gaseous MnI(CO)5, name: pentacarbonyliodomanganese by r2SCAN-D4//ωB97X-D3(BJ) (remark: not checked against measurements; the double hybrid and the other functionals disagree) -> vertical ionization energy 8.37 eV, adiabatic ionization energy 8.49 eV
H-terminated Si(110) (except at the reaction site), reaction SiF4(g) → SiF3* + F* (dissociative adsorption) at two bonded surface atoms (bare Si and bare Si), 1.25 nm² cell by HSE06-D3(BJ)//r2SCAN+rVV10 (remark: not checked against measurements) -> adsorption energy before reaction (negative if bound) -0.29 eV, reaction energy (from the separated reactants to the product) -1.94 eV